Relaxed structures from a DFT study of interstitial Si in Ga3AlP4 (P-43m)

They can include metastable forms and reference structures, such as a clean host or a free molecule. Learned potentials proposed many of the starting structures, and made any amorphous part.

A periodic cell (Al6Ga18P24Si, charge +2), relaxed in r2SCAN:
49
Lattice="-5.4595 -5.4595 5.4595 -5.4595 5.4595 5.4595 -5.4595 0 -10.9189" pbc="T T T"
P -6.798 1.317 -6.858
Ga -8.187 -2.574 -5.462
Ga -8.184 2.58 -5.458
Al -5.442 0.009 -5.446
P -9.551 -4.08 -4.098
P -6.796 -1.334 -4.068
P -9.572 1.313 -4.068
Ga -10.871 2.795 -2.783
Ga -10.959 -2.667 -2.687
Ga -5.446 -2.723 -2.723
Ga -8.169 0.001 -2.708
Ga -2.728 -0.017 -2.734
Ga -5.403 2.66 -2.674
P -9.516 -1.388 -1.366
P -4.097 -1.357 -1.374
P -12.276 1.385 -1.37
P -6.794 -4.065 -1.336
P -6.83 1.363 -1.348
P -9.555 4.08 -1.331
Ga -8.169 -2.73 0.031
Si -13.642 -0.012 -0.003
Al -10.799 0.009 0.002
Al -5.456 -0.006 -0.003
Al -0.113 0.004 -0.009
Ga -8.169 2.718 0.022
P -4.083 1.36 1.344
P -9.535 -4.1 1.363
P -12.275 -1.374 1.366
P -6.817 -1.354 1.366
P -1.402 -1.385 1.358
P -9.532 1.384 1.397
P -6.817 4.089 1.368
Ga -5.467 -2.722 2.715
Ga -8.185 -0.017 2.733
Ga -2.744 0 2.706
Ga -5.505 2.66 2.671
Ga -13.638 0.012 2.868
P -6.839 -4.075 4.059
P -9.557 -1.369 4.092
P -4.121 -1.334 4.064
P -6.839 1.363 4.093
P -4.094 4.083 4.09
Ga -8.203 -2.743 5.434
Al -5.476 0.008 5.443
Ga -8.207 2.729 5.424
Al -10.919 -0.019 5.458
P -6.819 -1.382 6.789
P -9.581 1.392 6.789
Ga -8.195 0.015 8.05

A periodic cell (Al6Ga18P24Si, charge +4), relaxed in r2SCAN:
49
Lattice="-5.4595 -5.4595 5.4595 -5.4595 5.4595 5.4595 -5.4595 0 -10.9189" pbc="T T T"
Ga -8.119 0.05 -8.041
P -9.495 -1.379 -6.805
P -6.75 1.411 -6.787
Ga -8.114 -2.743 -5.476
Al -10.85 0.009 -5.44
Al -5.412 -0.01 -5.443
Ga -8.108 2.746 -5.401
P -12.149 4.168 -4.154
P -9.502 -4.119 -4.113
P -6.799 -1.36 -4.101
P -12.204 -1.342 -4.053
P -9.486 1.368 -4.107
Ga -2.673 -0.032 -2.876
Ga -10.863 -2.735 -2.722
Ga -13.567 0.039 -2.717
Ga -8.155 -0.017 -2.727
Ga -10.757 2.652 -2.646
P -9.496 -1.383 -1.378
P -4.054 -1.36 -1.355
P -12.22 1.372 -1.362
P -6.808 1.38 -1.397
P -9.499 4.122 -1.36
P -14.947 -1.329 -1.326
Ga -8.159 -2.752 -0.028
Si -16.195 0.017 0.004
Al -10.849 -0.018 -0.011
Al -5.577 0.008 0.006
Al -2.736 0.018 -0.004
Ga -8.157 2.72 -0.023
P -6.749 4.073 1.315
P -9.511 -4.082 1.364
P -12.201 -1.359 1.372
P -6.825 -1.401 1.375
P -9.491 1.367 1.351
P -4.059 1.375 1.379
Ga -5.324 -2.641 2.642
Ga -10.972 2.639 2.628
Ga -10.871 -2.741 2.73
Ga -13.572 -0.041 2.725
Ga -8.165 -0.003 2.708
Ga -5.496 2.819 2.811
P -6.689 -4.143 4.148
P -9.506 -1.366 4.07
P -6.749 1.316 4.063
P -12.244 1.358 4.091
Al -10.854 0.007 5.428
Ga -8.118 2.607 5.418
Ga -8.128 -2.571 5.494
P -9.492 1.35 6.832

A periodic cell (Al6Ga18P24Si, charge -2), relaxed in r2SCAN with forces of up to 0.11 eV/Å left:
49
Lattice="-5.4595 -5.4595 5.4595 -5.4595 5.4595 5.4595 -5.4595 0 -10.9189" pbc="T T T"
P -6.835 1.385 -6.836
Ga -8.24 -2.494 -5.653
Al -5.522 -0.005 -5.45
Ga -8.162 2.717 -5.395
Si -9.913 -3.573 -4.428
P -6.894 -1.331 -4.067
P -4.056 1.251 -4.12
P -9.578 1.363 -4.104
Ga -2.731 -0.069 -2.771
Ga -10.926 2.783 -2.825
Ga -5.555 -2.741 -2.706
Ga -8.288 -0.012 -2.664
Ga -10.915 -2.583 -2.589
Ga -5.301 2.495 -2.602
P -12.309 1.517 -1.483
P -14.986 -1.362 -1.356
P -4.143 -1.363 -1.371
P -6.861 1.304 -1.298
P -9.615 4.016 -1.279
P -6.848 -4.082 -1.239
P -9.718 -1.189 -1.164
Ga -8.295 -2.678 0.022
Al -5.483 -0.023 0.029
Ga -8.259 2.648 0.071
Al -11.357 0.153 0.238
P -13.701 0.459 1.045
P -1.346 -1.295 1.274
P -4.089 1.415 1.273
P -6.883 -1.351 1.376
P -9.669 1.344 1.428
P -6.818 4.028 1.368
P -12.103 -1.709 1.546
Ga -2.692 0.116 2.599
Ga -5.487 -2.69 2.705
Ga -8.247 0.013 2.741
Ga -5.404 2.719 2.726
Ga -13.368 -0.373 3.057
P -4.125 -1.162 3.903
P -6.879 -4.098 3.989
P -9.551 -1.369 4.128
P -6.851 1.393 4.073
Al -5.462 -5.376 5.367
Ga -8.132 -2.699 5.438
Al -5.481 0.028 5.433
Ga -8.205 2.759 5.446
Al -10.928 -0.001 5.508
P -6.842 -1.297 6.841
P -9.575 1.398 6.823
Ga -8.204 0.065 8.183

A periodic cell (Al6Ga18P24Si, charge -1, atomic moments summing to 0.5 μB), relaxed in r2SCAN with forces of up to 0.21 eV/Å left:
49
Lattice="-5.4595 -5.4595 5.4595 -5.4595 5.4595 5.4595 -5.4595 0 -10.9189" pbc="T T T"
P -6.849 1.373 -6.842
Ga -8.143 -2.578 -5.582
Al -5.51 0.014 -5.464
Ga -8.18 2.702 -5.431
Si -9.953 -3.741 -4.379
P -6.864 -1.317 -4.062
P -4.092 1.3 -4.119
P -9.564 1.353 -4.116
Ga -10.899 2.799 -2.864
Ga -2.774 -0.052 -2.777
Ga -5.527 -2.721 -2.703
Ga -8.264 0 -2.678
Ga -10.93 -2.597 -2.598
Ga -5.369 2.558 -2.624
P -12.241 1.496 -1.518
P -15.003 -1.353 -1.35
P -4.143 -1.355 -1.358
P -6.867 1.325 -1.306
P -9.597 4.064 -1.327
P -6.808 -4.044 -1.217
P -9.657 -1.236 -1.213
Al -0.122 0.023 -0.137
Ga -8.265 -2.674 0.048
Al -5.494 -0.012 0.031
Ga -8.245 2.686 0.05
Al -11.193 0.12 0.144
P -13.525 0.581 0.941
P -1.403 -1.325 1.289
P -4.115 1.391 1.326
P -6.87 -1.34 1.397
P -9.639 1.37 1.421
P -6.834 4.05 1.376
P -12.17 -1.625 1.483
Ga -5.503 -2.711 2.726
Ga -2.738 0.057 2.659
Ga -5.436 2.724 2.747
Ga -8.241 0.017 2.753
Ga -13.397 -0.215 3.04
P -6.934 -4.086 3.986
P -4.128 -1.272 4.009
P -9.572 -1.369 4.126
P -6.851 1.378 4.096
Ga -8.178 -2.716 5.462
Al -10.92 -0.006 5.526
Al -5.492 0.007 5.459
Ga -8.232 2.732 5.452
P -6.857 -1.322 6.848
P -9.583 1.389 6.846
Ga -8.202 0.059 8.194

A periodic cell (Al6Ga18P24Si, charge +1, atomic moments summing to 0.4 μB), relaxed in r2SCAN with forces of up to 0.31 eV/Å left:
49
Lattice="-5.4595 -5.4595 5.4595 -5.4595 5.4595 5.4595 -5.4595 0 -10.9189" pbc="T T T"
P -6.786 1.343 -6.863
Ga -8.189 -2.625 -5.456
Al -5.449 0.005 -5.454
Ga -8.2 2.568 -5.458
P -9.567 -4.058 -4.074
P -6.811 -1.333 -4.078
P -9.591 1.333 -4.057
Ga -10.916 2.799 -2.752
Ga -5.444 -2.707 -2.729
Ga -10.934 -2.63 -2.688
Ga -8.189 -0.003 -2.714
Ga -2.704 0.001 -2.734
Ga -5.394 2.636 -2.653
P -4.083 -1.346 -1.385
P -12.291 1.374 -1.365
P -6.794 -4.049 -1.339
P -9.531 -1.35 -1.328
P -6.84 1.352 -1.341
P -9.555 4.095 -1.344
Ga -8.171 -2.716 0.031
Si -13.702 -0.194 0.046
Al -10.868 0.016 0.013
Al -5.452 -0.012 -0.009
Al -0.049 -0.002 0.001
Ga -8.186 2.727 0.012
P -4.063 1.343 1.325
P -6.815 4.094 1.35
P -9.531 -4.104 1.36
P -12.251 -1.392 1.41
P -6.816 -1.345 1.372
P -9.549 1.386 1.386
Ga -5.508 2.634 2.627
Ga -5.453 -2.709 2.714
Ga -8.195 -0.002 2.725
Ga -2.717 -0.005 2.706
Ga -13.649 0.028 2.854
P -4.128 4.06 4.032
P -6.806 -4.075 4.067
P -9.552 -1.368 4.094
P -4.095 -1.334 4.07
P -6.831 1.359 4.084
Ga -8.179 -2.737 5.432
Al -5.462 0.004 5.444
Ga -8.193 2.74 5.416
Al -10.914 0.002 5.452
P -6.824 -1.36 6.795
P -9.57 1.403 6.783
P -6.842 4.092 6.792
Ga -8.194 0.023 8.075

A periodic cell (Al6Ga18P24Si, charge +3, atomic moments summing to 0.5 μB), relaxed in r2SCAN with forces of up to 0.17 eV/Å left:
49
Lattice="-5.4595 -5.4595 5.4595 -5.4595 5.4595 5.4595 -5.4595 0 -10.9189" pbc="T T T"
Ga -8.109 0.051 -8.053
P -9.487 -1.369 -6.807
P -6.744 1.42 -6.779
Ga -8.116 -2.742 -5.471
Al -10.847 0.008 -5.445
Al -5.413 -0.012 -5.442
Ga -8.118 2.748 -5.397
P -9.506 -4.116 -4.111
P -6.787 -1.376 -4.097
P -9.477 1.354 -4.099
P -12.153 4.14 -4.132
P -12.206 -1.33 -4.048
Ga -2.676 -0.023 -2.86
Ga -10.861 -2.733 -2.729
Ga -13.579 0.038 -2.711
Ga -8.135 -0.018 -2.727
Ga -10.773 2.665 -2.673
P -9.494 -1.381 -1.385
P -4.077 -1.379 -1.378
P -12.22 1.375 -1.364
P -6.794 1.384 -1.394
P -9.504 4.109 -1.357
P -14.957 -1.326 -1.317
Ga -8.155 -2.747 -0.031
Si -16.227 0.015 0.011
Al -10.85 -0.012 -0.021
Al -5.552 0.003 0.012
Al -2.738 0.005 -0.003
Ga -8.153 2.721 -0.023
P -9.486 1.356 1.339
P -6.753 4.084 1.316
P -9.515 -4.075 1.358
P -12.204 -1.351 1.367
P -6.817 -1.408 1.377
P -4.066 1.397 1.394
Ga -10.941 2.635 2.642
Ga -10.87 -2.731 2.726
Ga -5.329 -2.658 2.668
Ga -13.588 -0.041 2.724
Ga -8.155 -0.004 2.706
Ga -5.484 2.827 2.805
P -6.693 -4.121 4.135
P -9.504 -1.358 4.067
P -6.744 1.312 4.06
P -12.254 1.353 4.083
Al -10.861 0.009 5.424
Ga -8.121 2.608 5.421
Ga -8.125 -2.581 5.491
P -9.501 1.34 6.829

A periodic cell (Al6Ga18P24Si, charge +2), relaxed in r2SCAN with forces of up to 0.24 eV/Å left:
49
Lattice="-5.4595 -5.4595 5.4595 -5.4595 5.4595 5.4595 -5.4595 0 -10.9189" pbc="T T T"
P -6.828 1.337 -6.837
Ga -8.344 -2.647 -5.68
Al -5.483 -0.025 -5.46
Ga -8.214 2.697 -5.497
P -9.53 -4.116 -4.11
P -6.855 -1.431 -4.093
P -9.559 1.329 -4.119
P -4.101 1.331 -4.12
P -12.264 4.093 -4.097
Ga -2.675 0.032 -2.761
Ga -10.949 2.668 -2.77
Ga -10.94 -2.748 -2.748
Ga -8.227 -0.02 -2.723
Ga -5.45 2.696 -2.737
Ga -5.243 -2.59 -2.588
P -9.573 -1.403 -1.395
P -12.325 1.331 -1.406
P -6.834 1.334 -1.391
P -3.98 -1.252 -1.273
P -9.654 3.957 -1.289
Al -10.916 -0.058 -0.052
Ga -8.225 -2.742 -0.032
Al -5.473 0.031 0.02
Ga -8.164 2.684 0.011
P -6.847 -1.381 1.31
P -4.093 1.388 1.346
P -6.824 4.092 1.335
P -12.304 -1.409 1.36
P -9.565 1.342 1.377
Si -12.349 1.49 1.494
Ga -5.487 -2.742 2.665
Ga -8.188 -0.054 2.734
Ga -2.723 0.022 2.672
Ga -5.467 2.72 2.706
Ga -13.8 -0.225 2.82
P -4.191 -1.277 3.973
P -12.304 1.345 4.03
P -6.79 -4.083 4.083
P -9.551 -1.403 4.07
P -6.851 1.369 4.057
P -4.106 4.062 4.069
Ga -8.186 -2.745 5.434
Al -10.897 -0.037 5.413
Al -5.509 0.016 5.438
Al -5.449 5.424 5.416
Ga -8.154 2.713 5.475
P -6.828 -1.386 6.8
P -9.567 1.357 6.785
Ga -8.236 -0.053 8.145

A periodic cell (Al6Ga18P24Si, charge +1, atomic moments summing to 0.5 μB), relaxed in r2SCAN with forces of up to 0.22 eV/Å left:
49
Lattice="-5.4595 -5.4595 5.4595 -5.4595 5.4595 5.4595 -5.4595 0 -10.9189" pbc="T T T"
P -6.793 -1.348 -9.526
Ga -8.11 0.008 -8.133
P -9.537 -1.32 -6.788
P -6.792 1.375 -6.764
Ga -8.169 -2.673 -5.398
Al -10.911 0.023 -5.418
Al -5.427 -0.001 -5.42
Ga -8.178 2.724 -5.416
P -9.521 -4.064 -4.05
P -9.551 1.374 -4.051
P -12.246 -1.296 -3.975
P -6.789 -1.347 -4.044
Ga -2.677 -0.093 -2.818
Ga -5.513 2.697 -2.758
Ga -10.894 -2.745 -2.663
Ga -8.187 -0.012 -2.716
Ga -10.883 2.767 -2.691
Ga -13.571 0.143 -2.579
P -4.057 -1.357 -1.352
P -6.842 1.357 -1.362
P -14.968 -1.348 -1.313
P -9.544 -1.348 -1.33
P -12.215 1.465 -1.255
P -9.521 4.119 -1.336
Ga -3.266 1.884 -0.819
Ga -8.164 -2.712 0.013
Al -10.898 0.011 0.047
Al -5.434 0.037 -0.024
Ga -8.21 2.687 -0.004
Al -16.319 -0.001 0.065
P -6.808 4.012 1.322
P -9.514 -4.082 1.38
P -12.291 -1.338 1.38
P -6.787 -1.336 1.366
P -9.54 1.351 1.419
P -4.088 1.403 1.455
Ga -5.413 -2.653 2.728
Ga -8.12 0.012 2.739
Ga -13.61 0.035 2.781
Ga -10.903 2.724 2.773
Ga -5.528 2.771 2.856
P -6.654 -4.224 3.965
P -9.549 -1.356 4.079
P -12.24 1.371 4.157
P -6.838 1.358 4.167
Ga -8.178 2.766 5.5
Al -10.88 0.008 5.553
Si -8.973 -1.736 6.472
P -9.504 1.416 6.875

A periodic cell (Al6Ga18P24Si, charge +1, atomic moments summing to 0.4 μB), relaxed in r2SCAN with forces of up to 0.27 eV/Å left:
49
Lattice="-5.4595 -5.4595 5.4595 -5.4595 5.4595 5.4595 -5.4595 0 -10.9189" pbc="T T T"
P -6.805 1.355 -6.841
Si -10.719 2.537 -5.657
Ga -8.198 -2.714 -5.453
Ga -8.051 2.745 -5.461
Al -5.456 0.022 -5.438
P -9.554 -4.067 -4.091
P -6.822 -1.357 -4.098
P -9.539 1.363 -4.024
Ga -10.914 -2.722 -2.729
Ga -5.468 -2.722 -2.737
Ga -8.129 -0.055 -2.654
Ga -2.748 0.035 -2.735
Ga -5.471 2.735 -2.72
Ga -10.922 2.773 -2.637
P -6.833 -4.068 -1.373
P -9.572 -1.36 -1.351
P -4.128 -1.32 -1.398
P -12.289 1.39 -1.349
P -6.831 1.381 -1.345
P -9.542 4.143 -1.339
Ga -8.197 -2.721 0.002
Al -10.923 0.016 0
Al -5.473 0.013 -0.001
Ga -8.206 2.745 -0.004
P -4.083 1.368 1.345
P -6.866 4.144 1.333
P -9.565 -4.065 1.371
P -6.829 -1.358 1.355
P -12.27 -1.318 1.4
P -9.568 1.381 1.353
Ga -5.472 2.749 2.584
Ga -5.477 -2.721 2.728
Ga -8.271 -0.053 2.665
Ga -13.658 0.036 2.737
Ga -2.736 0.022 2.726
P -6.844 -4.065 4.086
P -9.579 -1.359 4.101
P -4.077 -1.381 4.065
P -6.896 1.362 4.06
Al -5.461 -5.383 5.447
Ga -8.199 -2.712 5.449
Al -5.435 -0.071 5.421
Al -10.94 0.022 5.437
Ga -8.29 2.767 5.445
P -6.815 -1.371 6.811
P -9.59 1.381 6.814
P -6.808 4.098 6.794
Ga -8.118 0.097 8.106
P -9.519 -1.287 9.511

A periodic cell (Al6Ga18P24Si), relaxed in r2SCAN with forces of up to 0.20 eV/Å left:
49
Lattice="-5.4595 -5.4595 5.4595 -5.4595 5.4595 5.4595 -5.4595 0 -10.9189" pbc="T T T"
P -6.832 1.339 -6.832
Ga -8.131 -2.525 -5.526
Ga -8.206 2.651 -5.474
Al -5.446 0.06 -5.423
Si -9.532 -3.797 -4.149
P -12.301 -1.314 -4.071
P -6.795 -1.263 -4.07
P -9.586 1.379 -4.073
Ga -5.471 -2.677 -2.733
Ga -8.221 0.028 -2.71
Ga -2.734 0.031 -2.721
Ga -5.43 2.702 -2.654
Ga -10.93 2.775 -2.735
Ga -10.993 -2.671 -2.65
P -4.111 -1.33 -1.364
P -12.299 1.432 -1.364
P -6.812 -4.01 -1.304
P -9.588 -1.31 -1.327
P -6.859 1.381 -1.333
P -9.594 4.08 -1.273
Ga -8.213 -2.652 0.035
Al -0.155 -0.069 -0.041
Al -5.48 0.021 -0.001
Al -10.961 0.052 0.022
Ga -8.22 2.717 0.055
P -14.327 -0.32 0.745
P -4.106 1.398 1.321
P -9.54 -4.044 1.387
P -12.222 -1.407 1.393
P -1.447 -1.38 1.373
P -6.838 -1.315 1.39
P -9.59 1.379 1.407
P -6.858 4.109 1.365
Ga -5.459 -2.676 2.734
Ga -2.762 0.05 2.684
Ga -5.504 2.705 2.671
Ga -8.223 0.02 2.758
Ga -13.608 -0.041 2.977
P -4.111 -1.259 4.049
P -4.12 4.063 4.002
P -6.843 -4.034 4.083
P -9.574 -1.339 4.128
P -6.856 1.39 4.097
Ga -8.191 -2.68 5.474
Al -10.937 0.027 5.494
Al -5.482 0.035 5.467
Ga -8.242 2.736 5.451
P -9.587 1.398 6.838
Ga -8.208 0.051 8.193

A periodic cell (Al6Ga18P24Si, charge -1, atomic moments summing to 0.4 μB), relaxed in r2SCAN with forces of up to 0.20 eV/Å left:
49
Lattice="-5.4595 -5.4595 5.4595 -5.4595 5.4595 5.4595 -5.4595 0 -10.9189" pbc="T T T"
Al -5.532 -0.022 -10.808
Ga -8.017 -0.219 -7.92
P -9.539 -1.484 -6.721
P -6.753 1.332 -6.704
P -9.542 4.127 -6.706
Ga -8.165 -2.83 -5.384
Al -10.9 -0.058 -5.43
Al -5.395 -0.053 -5.394
Ga -8.168 2.699 -5.403
P -6.769 -1.458 -4.074
P -9.483 1.251 -4.092
P -9.555 -4.157 -4.025
P -12.268 -1.389 -4.032
P -12.146 3.9 -3.975
Ga -10.905 -2.794 -2.685
Ga -8.137 -0.087 -2.746
Ga -13.639 -0.029 -2.677
Ga -2.777 0.029 -2.672
Ga -10.787 2.567 -2.667
P -4.086 -1.465 -1.387
P -9.516 -1.42 -1.362
P -6.809 1.312 -1.417
P -12.245 1.297 -1.315
P -9.507 4.036 -1.328
Al -5.416 -0.028 -0.062
Ga -8.124 -2.752 0.012
Al -10.876 -0.072 0.007
Ga -8.1 2.71 0.008
Si -3.173 0.459 0.917
P -4.718 2.079 0.944
P -9.491 1.319 1.29
P -9.531 -4.078 1.389
P -12.264 -1.383 1.396
P -6.744 -1.367 1.354
P -6.885 4.181 1.428
Ga -5.413 -2.77 2.716
Ga -10.892 -2.734 2.743
Ga -8.122 0.027 2.661
Ga -10.84 2.617 2.697
Ga -13.635 -0.045 2.776
Ga -5.543 2.887 2.903
P -9.507 -1.278 4.003
P -6.803 -4.085 4.108
P -12.244 1.322 4.101
P -6.788 1.324 4.123
Ga -8.144 -2.599 5.39
Al -10.89 -0.042 5.485
Ga -8.146 2.693 5.503
P -9.511 1.315 6.842

A periodic cell (Al6Ga18P24Si, charge -1, atomic moments summing to 0.4 μB), relaxed in r2SCAN with forces of up to 0.22 eV/Å left:
49
Lattice="-5.4595 -5.4595 5.4595 -5.4595 5.4595 5.4595 -5.4595 0 -10.9189" pbc="T T T"
P -6.7 -1.247 -9.581
P -9.521 -1.328 -6.853
P -6.784 1.365 -6.849
P -9.477 3.971 -6.708
Ga -8.156 -2.703 -5.495
Al -10.885 0.025 -5.476
Al -5.426 0.026 -5.478
Ga -8.144 2.638 -5.388
P -9.505 -4.078 -4.156
P -12.197 -1.403 -4.127
P -6.819 -1.318 -4.122
P -9.533 1.33 -4.054
Ga -10.853 -2.749 -2.76
Ga -2.72 0.11 -2.84
Ga -10.888 2.755 -2.757
Ga -5.47 -2.658 -2.713
Ga -8.163 0.003 -2.71
Ga -13.425 -0.206 -2.562
P -4.038 -1.214 -1.49
P -6.859 -4.081 -1.407
P -9.545 -1.343 -1.378
P -12.214 1.388 -1.353
P -6.807 1.39 -1.363
P -9.538 4.111 -1.389
Ga -8.163 -2.666 -0.023
Al -10.896 0.013 0.017
Al -5.432 0.008 -0.016
Ga -8.21 2.725 -0.002
P -9.557 -3.995 1.306
P -4.076 1.386 1.346
P -6.861 4.073 1.34
P -12.268 -1.367 1.36
P -6.911 -1.221 1.378
P -9.608 1.434 1.374
Ga -5.546 -2.594 2.741
Ga -13.65 0.024 2.679
Ga -2.698 0.025 2.688
Ga -8.254 0.108 2.737
Ga -5.412 2.757 2.708
Ga -10.896 -2.679 2.753
P -6.855 -4.021 4.074
P -9.555 -1.291 4.126
P -6.763 1.389 4.051
Ga -7.951 2.945 5.308
Ga -8.202 -2.698 5.454
Al -10.978 0.024 5.472
Si -9.948 2.208 6.095
P -9.896 0.591 7.567
Al -10.848 0.064 10.819

A periodic cell (Al6Ga18P24Si, charge -2), relaxed in r2SCAN with forces of up to 0.15 eV/Å left:
49
Lattice="-5.4595 -5.4595 5.4595 -5.4595 5.4595 5.4595 -5.4595 0 -10.9189" pbc="T T T"
Al -5.469 0.018 -10.868
P -6.875 1.372 -6.866
P -9.591 4.096 -6.761
Al -5.446 -0.062 -5.618
Ga -8.174 -2.683 -5.517
Ga -8.187 2.723 -5.462
P -6.777 -1.377 -4.192
P -4.135 1.341 -4.154
P -9.506 -4.02 -4.141
P -9.483 1.243 -4.136
P -11.251 4.454 -3.252
Ga -10.93 -2.742 -2.762
Ga -8.133 -0.087 -2.772
Ga -5.468 2.697 -2.755
Ga -2.786 0.029 -2.707
Ga -10.657 2.456 -2.542
P -9.553 -1.388 -1.388
P -4.16 -1.443 -1.44
P -6.799 1.312 -1.39
P -12.297 1.288 -1.345
P -9.367 3.946 -1.206
Ga -8.195 -2.767 -0.033
Al -10.93 -0.058 0.004
Al -5.414 -0.009 -0.032
Ga -8.046 2.646 0.118
Si -2.052 -0.993 0.809
P -6.832 -1.354 1.274
P -12.302 -1.391 1.381
P -9.546 1.306 1.354
P -4.256 1.514 1.367
P -6.846 4.142 1.445
Ga -5.513 -2.703 2.664
Ga -13.725 -0.056 2.716
Ga -8.188 -0.061 2.7
Ga -2.915 0.088 2.681
Ga -10.956 2.691 2.65
Ga -5.534 2.815 2.792
P -6.806 -4.052 4.048
P -9.578 -1.381 4.076
P -4.13 -1.373 4.054
P -12.304 1.335 4.051
P -6.839 1.293 4.066
Ga -8.216 -2.755 5.436
Al -10.974 -0.041 5.45
Ga -8.326 2.529 5.382
Al -5.478 -0.06 5.454
P -6.866 -1.384 6.816
P -9.637 1.265 6.844
Ga -8.231 -0.058 8.207

A periodic cell (Al6Ga18P24Si, charge -2), relaxed in r2SCAN with forces of up to 0.27 eV/Å left:
49
Lattice="-5.4595 -5.4595 5.4595 -5.4595 5.4595 5.4595 -5.4595 0 -10.9189" pbc="T T T"
P -6.86 1.427 -6.8
Ga -8.254 -2.454 -5.574
Al -5.516 0.04 -5.446
Ga -8.205 2.805 -5.407
Si -10.071 -3.379 -4.454
P -6.87 -1.281 -4.054
P -4.048 1.316 -4.135
P -9.582 1.42 -4.092
Ga -2.704 0.009 -2.78
Ga -10.958 2.783 -2.765
Ga -5.52 -2.688 -2.71
Ga -8.266 0.05 -2.683
Ga -5.314 2.578 -2.643
Ga -10.965 -2.528 -2.533
P -4.106 -1.323 -1.397
P -12.353 1.51 -1.395
P -6.85 -4.051 -1.299
P -6.845 1.36 -1.315
P -9.622 4.045 -1.263
P -9.653 -1.166 -1.188
Ga -8.247 -2.647 0.015
Al -5.461 0.006 -0.006
Al -16.289 0.052 -0.029
Ga -8.247 2.692 0.063
Al -11.215 0.119 0.158
P -14.096 0.363 0.984
P -4.067 1.427 1.237
P -1.328 -1.274 1.305
P -6.824 4.078 1.342
P -6.848 -1.316 1.371
P -9.649 1.38 1.427
P -12.12 -1.576 1.518
Ga -2.685 0.149 2.601
Ga -5.41 2.723 2.649
Ga -5.461 -2.661 2.719
Ga -8.227 0.037 2.734
Ga -13.467 -0.279 2.999
P -4.098 -1.132 3.91
P -6.81 -4.099 4.025
P -9.531 -1.343 4.112
P -6.833 1.424 4.052
Ga -8.093 -2.672 5.428
Al -5.465 0.061 5.433
Ga -8.173 2.803 5.432
Al -10.92 0.033 5.474
P -6.853 -1.234 6.849
P -9.573 1.451 6.792
Ga -8.241 0.101 8.175
P -9.566 -1.376 9.475

A periodic cell (Al6Ga18P24Si, charge -2), relaxed in r2SCAN with forces of up to 0.27 eV/Å left:
49
Lattice="-5.4595 -5.4595 5.4595 -5.4595 5.4595 5.4595 -5.4595 0 -10.9189" pbc="T T T"
Ga -8.088 -0.202 -7.902
P -9.567 -1.509 -6.7
P -6.781 1.328 -6.687
P -9.594 4.163 -6.655
Ga -8.193 -2.852 -5.369
Al -10.914 -0.068 -5.409
Al -5.404 -0.057 -5.397
Ga -8.192 2.719 -5.395
P -6.775 -1.472 -4.077
P -9.491 1.254 -4.081
P -9.601 -4.165 -4.011
P -12.28 -1.382 -4.004
P -12.195 3.892 -3.961
Ga -10.927 -2.786 -2.662
Ga -8.116 -0.072 -2.74
Ga -13.675 -0.039 -2.659
Ga -2.766 0.04 -2.702
Ga -10.819 2.567 -2.66
P -4.067 -1.469 -1.408
P -9.506 -1.417 -1.363
P -6.754 1.293 -1.414
P -12.262 1.284 -1.299
P -9.511 4.021 -1.324
Ga -8.097 -2.749 -0.003
Al -10.873 -0.079 0.011
Al -5.305 -0.004 -0.004
Ga -8.067 2.687 -0.004
Al -0.222 0.041 0.134
Si -3.096 0.537 0.938
P -4.802 2.149 0.917
P -6.718 -1.344 1.316
P -9.478 1.309 1.282
P -9.529 -4.072 1.362
P -12.264 -1.383 1.406
P -6.881 4.177 1.416
Ga -5.39 -2.754 2.642
Ga -10.868 -2.725 2.743
Ga -8.105 0.009 2.654
Ga -10.823 2.612 2.685
Ga -13.652 -0.047 2.776
Ga -5.526 2.881 2.914
P -6.763 -4.043 3.991
P -9.454 -1.31 4.017
P -12.227 1.306 4.089
P -6.771 1.308 4.119
Ga -8.095 -2.694 5.448
Al -10.867 -0.082 5.472
Ga -8.134 2.677 5.48
P -9.498 1.306 6.81

A periodic cell (Al6Ga18P24Si, charge +2), relaxed in r2SCAN with forces of up to 0.21 eV/Å left:
49
Lattice="-5.4595 -5.4595 5.4595 -5.4595 5.4595 5.4595 -5.4595 0 -10.9189" pbc="T T T"
Ga -8.178 -0.037 -8.195
P -9.514 -1.374 -6.774
P -6.804 1.353 -6.837
Al -10.887 0.036 -5.479
Ga -8.201 2.695 -5.472
Ga -8.141 -2.734 -5.426
Al -5.44 -0.039 -5.419
Al -10.929 5.431 -5.411
P -6.784 -1.389 -4.073
P -9.528 1.341 -4.067
P -12.275 4.066 -4.065
P -9.518 -4.104 -4.031
Ga -11.128 -2.591 -2.863
Ga -8.131 -0.011 -2.74
Ga -2.666 -0.047 -2.687
Ga -10.913 2.702 -2.724
Ga -5.413 2.686 -2.693
Si -9.429 -3.94 -1.49
P -6.838 -4.1 -1.354
P -9.502 -1.423 -1.37
P -9.517 4.053 -1.358
P -15.001 -1.354 -1.333
P -4.077 -1.375 -1.339
P -12.265 1.344 -1.34
P -6.799 1.339 -1.345
Al -10.883 -0.016 0
Al -5.392 0.029 0.021
Ga -8.148 2.701 0.035
Ga -8.011 -2.625 0.238
P -12.172 -1.491 1.287
P -9.493 -4.118 1.402
P -9.54 1.346 1.377
P -4.052 1.385 1.4
P -6.797 4.068 1.387
P -6.704 -1.257 1.497
Ga -13.496 -0.224 2.634
Ga -10.884 2.726 2.744
Ga -5.416 -2.737 2.797
Ga -8.181 0.042 2.789
Ga -5.434 2.734 2.754
P -6.799 -4.095 4.134
P -9.558 -1.352 4.099
P -6.805 1.399 4.116
Ga -8.205 -2.734 5.443
Al -10.917 -0.024 5.504
Ga -8.175 2.726 5.484
P -6.92 -1.244 6.735
P -9.57 1.387 6.834
Ga -8.227 0.041 8.218
